Calculated properties

formula; space group; case; method; remark; result
Mn2AgAl3; P4/mmm; (101) surface plane, t_film = 10.7 Å; DFT-r2SCAN; -; "DOS near EF (about ±0.2 eV) 0.435 states/eV per atom; spin polarisation of the electronic states near the Fermi level -15.54 %; max. atomic spin moment ms 3.975 μ_B"
BaAgSn; P4/nmm; (100) surface plane, t_film = 7.3 Å; DFT-PBEsol; doubtful; DOS near EF (about ±0.2 eV) 0.853 states/eV per atom
W2CoNi; C2/m; (010) surface plane, t_film = 6.9 Å; DFT-r2SCAN; -; "DOS near EF (about ±0.2 eV) 0.894 states/eV per atom; spin polarisation of the electronic states near the Fermi level -7.61 %; max. atomic spin moment ms 1.589 μ_B"
Sc2InSe; P63/mmc; (11-20) surface, 9.1 Å film; BEEF-vdW; -; DOS near EF (about ±0.2 eV) 0.827 states/eV per atom
Co2NiTe6; P-31m; 2D sheet, layer number N = 1; DFT-HSE06; doubtful: the k-mesh, or the interpolation on it, may be too coarse; DOS near EF (about ±0.2 eV) 0.287 states/eV per atom
CrB-type TiB; -; (100) surface plane, t_film = 9.8 Å; DFT-r2SCAN; -; DOS near EF (about ±0.2 eV) 0.479 states/eV per atom
Ca5PdAu4; P4/mmm; (110) surface plane, t_film = 10.0 Å; vdW-DF3-opt1; -; DOS near EF (about ±0.2 eV) 0.614 states/eV per atom
V11Cr; Cmmm; (010) surface plane, t_film = 12.5 Å; r2SCAN+rVV10; -; DOS near EF (about ±0.2 eV) 1.517 states/eV per atom
Ta2Co6B; Fm-3m; (111) surface plane, t_film = 8.5 Å; DFT-PBEsol; -; "DOS near EF (about ±0.2 eV) 0.614 states/eV per atom; spin polarisation of the electronic states near the Fermi level -39.16 %; max. atomic spin moment ms 0.403 μ_B"
Co2ZnAl3; P4/mmm; (110) surface plane, t_film = 6.1 Å; DFT-PBEsol; -; "DOS near EF (about ±0.2 eV) 0.658 states/eV per atom; max. atomic spin moment ms 0.388 μ_B"
Nb8Fe; Fmmm; (001) surface, 13.6 Å film; DFT-HSE06; -; DOS near EF (about ±0.2 eV) 0.857 states/eV per atom
BaPd2SnSb; P21/m; (010) surface plane, t_film = 7.0 Å; WC; -; DOS near EF (about ±0.2 eV) 0.635 states/eV per atom
Ni5Si; Cmmm; (010) surface plane, t_film = 15.3 Å; DFT-PBEsol; -; "DOS near EF (about ±0.2 eV) 1.165 states/eV per atom; spin polarisation of the electronic states near the Fermi level -23.80 %; max. atomic spin moment ms 0.227 μ_B"
L12 CrPt3; Pm-3m; (311) surface plane, t_film = 3.5 Å; DFT-PBEsol; -; "DOS near EF (about ±0.2 eV) 1.232 states/eV per atom; spin polarisation of the electronic states near the Fermi level 40.70 %"
Au4Si; I-42m; (110) surface plane, t_film = 4.0 Å; DFT-PBEsol; -; DOS near EF (about ±0.2 eV) 0.267 states/eV per atom
Hf2MoRu; P4/mmm; (110) surface plane, t_film = 6.8 Å; DFT-HSE06; -; DOS near EF (about ±0.2 eV) 0.811 states/eV per atom